Simulation summary

Calculations on ordered CdSe0.5Te0.5 (11-20) in P3m1 (thickness t = 8.9 Å) with PBE0@PBE yield an ionization potential of 6.42 eV.